Computed values

reaction Rh(C2H4)2(acac)* → Rh(CH3C(O)CHC(CH2)O)(C2H4)2* + H* on Rh(111) precovered with 6.4 CH3 per nm², 1.57 nm² cell, acac: acetylacetonate | harmonic transition-state theory on rev-vdW-DF2 (remark: this method missed its lab check on clean surfaces' barriers; the barrier may be too high, as the path starts above the reactants' lowest state; may be too fast, as any rise to the separated fragments isn't counted) | log10 k_fwd (s⁻¹) at 200 °C: 1.5 | log10 k_fwd (s⁻¹) at 300 °C: 3.0 | log10 k_fwd (s⁻¹) at 400 °C: 4.2
amorphous oxide with a metal composition of In:Ga:Zn = 2:3:1, In atom (with a share of the trapped electrons; neighbours O at 2.09, 2.13, 2.15 and 2.62 Å; nearest metal In at 2.88 Å; 3.48 Å from the defect) at interstitial H (charge -1; as a hydroxyl; nearest metals Ga at 2.5 Å, In at 2.6 Å, In at 2.7 Å, In at 3.0 Å and In at 3.2 Å) | HSE06 ΔSCF on r²SCAN geometries (remark: not checked against measurements; a learned potential made the glass; it may ionize in a larger cell; metals trap two of the electrons, and in HSE06 such forms are almost never as stable as charge +1; without the cell's charged background, about 0.2 eV higher per unit of positive charge) | In 3d core-level binding energy shift relative to the In average in the defect-free film: -0.62 eV
bare TiN(100) surface, ordered monolayer of the alcohol C8H18O (R-OH → RO* + ½ H2, R = octyl), 3.2 molecules/nm², 2 per cell | r²SCAN+rVV10 on rev-vdW-DF2 geometries (remark: not checked against measurements) | monolayer formation energy per molecule from the uncoated substrate and the vapor (negative values favorable): -2.01 eV | substrate work function before coating: 2.79 eV
individual tungsten atom adsorbed on Cu(111) with 1/4 ML of tungsten embedded in the first atomic layer | RPBE (remark: not checked against measurements; the adatom is metastable, as it's lower once it enters or rearranges the surface; it may sink or react before it hops; the adatom is partly embedded, or the surface buckles under it; the added element's arrangement is assumed) | adatom migration barrier for hopping in the most favorable direction: 0.493 eV | adatom–surface atom exchange barrier, Eex: 0.808 eV